{"compound": "Ti₂Rh", "space_group": "I4/mmm, #139", "system": "-3% uniaxial strain along [001], other dimensions held", "method": "r²SCAN", "density of states within about 0.2 eV of the Fermi energy [states/eV per atom]": 0.429, "⟨vF⟩ [10⁵ m/s]": 4.317, "ΔE vs. the undeformed cell [meV/atom]": 11.54, "axial stress under uniaxial loading (tensile positive) [GPa]": -8.393}